DFT results

Ag2Na3F4Br (space group Cm, #8)
functional: HSE
remark: doubtful: the cell and its end members may not have kept one structure
energy of mixing ΔE_mix (reference states: Ag5F4Br and Na5F4Br, both in space group I4/m): 4.092 meV atom⁻¹